Computed values

According to DFT-PBEsol, a (110)-oriented film of Al₅Ni₂Pt₂Rh (approximately 8 Å thick, indexed in the ordered unit cell, with Ag on the outermost Pt sites) has a ⟨d_NN⟩ of 2.508 angstrom, a thickness d from the bottommost to the topmost atom of 6.727 angstrom and a nearest-neighbor distance between a substituted site and the rest of the film of 2.677 angstrom.
According to DFT (r2SCAN), the Pd₄Pt(110) surface [I4/m] (4.3 Å slab) has a ⟨d_NN⟩ of 2.675 angstrom, a film thickness measured between the outermost atomic centers of 3.214 angstrom and a shortest interatomic contact of 2.655 angstrom.
According to hybrid DFT (HSE06), the AlSr₂GeP(010) surface [P2₁/m] (12.7 Å slab) has a ⟨d_NN⟩ of 2.604 angstrom, a film thickness measured between the outermost atomic centers of 10.78 angstrom and a shortest interatomic contact of 2.272 angstrom.
According to DFT (r2SCAN), the (101) surface of W5Mo [P4/mmm] (12.0 Å film) has a ⟨d_NN⟩ of 2.665 angstrom, a film thickness measured between the outermost atomic centers of 10.61 angstrom and a shortest interatomic contact of 2.582 angstrom.
At the DFT (r2SCAN) level, the SnIn₂Rh₂(101) surface [P4/mbm] (11.4 Å slab) shows a ⟨d_NN⟩ of 2.643 angstrom, a film thickness measured between the outermost atomic centers of 11.20 angstrom and a shortest interatomic contact of 2.517 angstrom.
At the DFT-PBEsol level, the (100) surface of AgCuF3 [Pnma] (11.1 Å film) shows a ⟨d_NN⟩ of 2.000 angstrom and a film thickness measured between the outermost atomic centers of 10.16 angstrom.
According to DFT (r2SCAN), the CoAuS₂(101̄0) surface [R3̄m] (5.7 Å slab) has a ⟨d_NN⟩ of 2.200 angstrom, a film thickness measured between the outermost atomic centers of 5.646 angstrom and a shortest interatomic contact of 2.075 angstrom.
At the DFT (r2SCAN) level, the IrSi(010) surface [P2₁/c] (11.4 Å slab) shows a ⟨d_NN⟩ of 2.390 angstrom, a film thickness measured between the outermost atomic centers of 9.706 angstrom and a shortest interatomic contact of 2.315 angstrom.
At the hybrid DFT (HSE06) level, the ZnSrCl₄(001) surface [I4₁/a] (10.7 Å slab) shows a ⟨d_NN⟩ of 2.405 angstrom, a film thickness measured between the outermost atomic centers of 9.711 angstrom and a shortest interatomic contact of 2.277 angstrom.
At the DFT (r2SCAN) level, the (110) surface of BiNbO4 [Cmc21] (3.8 Å film) shows a ⟨d_NN⟩ of 1.952 angstrom, a film thickness measured between the outermost atomic centers of 3.738 angstrom and a shortest interatomic contact of 1.732 angstrom.
At the hybrid DFT (HSE06) level, the (101) surface of LaAgF4 [P4/mmm] (9.9 Å film) shows a ⟨d_NN⟩ of 2.401 angstrom, a film thickness measured between the outermost atomic centers of 8.558 angstrom and a shortest interatomic contact of 2.288 angstrom.
According to DFT (r2SCAN), the In₂Au₅Sb₂(112̄0) surface [P3̄m1] (8.2 Å slab) has a ⟨d_NN⟩ of 2.754 angstrom, a film thickness measured between the outermost atomic centers of 6.479 angstrom and a shortest interatomic contact of 2.711 angstrom.
According to DFT (r2SCAN), the (100) surface of Pd2ZnIn2 [P4/mbm] (10.3 Å film) has a ⟨d_NN⟩ of 2.655 angstrom, a film thickness measured between the outermost atomic centers of 9.180 angstrom and a shortest interatomic contact of 2.567 angstrom.
At the hybrid DFT (HSE06) level, the ordered Cd₀.₇₅Hg₀.₂₅S₀.₅Te₀.₅(112̄0) surface [P3m1] (6.5 Å slab) shows a ⟨d_NN⟩ of 2.572 angstrom, a film thickness measured between the outermost atomic centers of 5.066 angstrom and a shortest interatomic contact of 2.461 angstrom.
At the DFT (r2SCAN) level, the Zr₃O₂(101̄1) surface [R3̄c] (13.8 Å slab) shows a ⟨d_NN⟩ of 2.208 angstrom, a film thickness measured between the outermost atomic centers of 12.76 angstrom and a shortest interatomic contact of 2.092 angstrom.
According to DFT (r2SCAN), the Sn₄Cu₃Au(101̄0) surface [P3̄m1] (3.6 Å slab) has a ⟨d_NN⟩ of 2.586 angstrom, a film thickness measured between the outermost atomic centers of 2.099 angstrom and a shortest interatomic contact of 2.538 angstrom.
According to DFT (r2SCAN), the Ga₄Cu₂NiSr(101̄0) surface [R3̄m] (3.6 Å slab) has a ⟨d_NN⟩ of 2.455 angstrom, a film thickness measured between the outermost atomic centers of 4.777 angstrom and a shortest interatomic contact of 2.295 angstrom.
According to DFT (r2SCAN), the Pt₄La₄Sr(100) surface [I4/m] (4.8 Å slab) has a ⟨d_NN⟩ of 2.837 angstrom, a film thickness measured between the outermost atomic centers of 3.882 angstrom and a shortest interatomic contact of 2.816 angstrom.
At the DFT (r2SCAN) level, the (001) surface of LaPb [I41/amd] (22.1 Å film) shows a ⟨d_NN⟩ of 3.362 angstrom, a film thickness measured between the outermost atomic centers of 20.22 angstrom and a shortest interatomic contact of 3.358 angstrom.
According to DFT (r2SCAN), the (10-10) surface of GaAl2C [P63/mmc] (7.9 Å film) has a ⟨d_NN⟩ of 2.166 angstrom, a film thickness measured between the outermost atomic centers of 7.116 angstrom and a shortest interatomic contact of 2.008 angstrom.
At the DFT (r2SCAN) level, the Heusler CuNi₂Sb(110) surface (4.2 Å slab) shows a ⟨d_NN⟩ of 2.456 angstrom, a film thickness measured between the outermost atomic centers of 2.599 angstrom and a shortest interatomic contact of 2.427 angstrom.
At the DFT (r2SCAN) level, the (010) surface of NiV2S4 [C2/m] (4.8 Å film) shows a ⟨d_NN⟩ of 2.248 angstrom, a film thickness measured between the outermost atomic centers of 3.830 angstrom and a shortest interatomic contact of 2.207 angstrom.
At the DFT (r2SCAN) level, the RhIr₂(101̄0) surface [P3̄m1] (9.3 Å slab) shows a ⟨d_NN⟩ of 2.633 angstrom, a film thickness measured between the outermost atomic centers of 8.275 angstrom and a shortest interatomic contact of 2.604 angstrom.
According to DFT (r2SCAN), the SnCu₃Pt₄(100) surface [I4/mmm] (10.0 Å slab) has a ⟨d_NN⟩ of 2.620 angstrom, a film thickness measured between the outermost atomic centers of 8.540 angstrom and a shortest interatomic contact of 2.580 angstrom.
At the DFT (r2SCAN) level, the (001) surface of wilkmanite (Ni3Se4) [C2/m] (10.5 Å film) shows a ⟨d_NN⟩ of 2.314 angstrom, a film thickness measured between the outermost atomic centers of 9.918 angstrom and a shortest interatomic contact of 2.250 angstrom.
According to DFT (r2SCAN), the Sn₅GaMg₄(110) surface [P4/mmm] (4.7 Å slab) has a ⟨d_NN⟩ of 3.071 angstrom, a film thickness measured between the outermost atomic centers of 2.757 angstrom and a shortest interatomic contact of 3.024 angstrom.
At the DFT (r2SCAN) level, the (100) surface of Li2Ta3N5 [C2/m] (9.7 Å film) shows a ⟨d_NN⟩ of 2.019 angstrom, a film thickness measured between the outermost atomic centers of 8.938 angstrom and a shortest interatomic contact of 1.832 angstrom.
According to DFT (r2SCAN), the (10-10) surface of Zr3C2N [P-3m1] (11.4 Å film) has a ⟨d_NN⟩ of 2.202 angstrom, a film thickness measured between the outermost atomic centers of 10.05 angstrom and a shortest interatomic contact of 2.068 angstrom.
At the DFT-PBEsol level, the Al₄Ni₂Co₃Ru₃(100) surface [P2/m] (18.2 Å slab) shows a ⟨d_NN⟩ of 2.446 angstrom, a film thickness measured between the outermost atomic centers of 16.50 angstrom and a shortest interatomic contact of 2.359 angstrom.
At the DFT (r2SCAN) level, the (110) surface of NbNiCuAl [F-43m] (4.2 Å film) shows a ⟨d_NN⟩ of 2.490 angstrom, a film thickness measured between the outermost atomic centers of 2.870 angstrom and a shortest interatomic contact of 2.378 angstrom.
At the HSE06+D3 level, a two-dimensional (2D) nanosheet of ordered GaTe₀.₂₅Se₀.₂₅S₀.₅ [Pm] (1 monolayer) shows a ⟨d_NN⟩ of 2.393 angstrom, a thickness d from the bottommost to the topmost atom of 5.038 angstrom, a lattice parameter a of 3.757 angstrom and a unit-cell edge length b of 6.468 angstrom.
According to DFT (r2SCAN), the (101) surface of Ru2NiAl3 [P4/mmm] (8.4 Å film) has a ⟨d_NN⟩ of 2.475 angstrom, a film thickness measured between the outermost atomic centers of 7.235 angstrom and a shortest interatomic contact of 2.396 angstrom.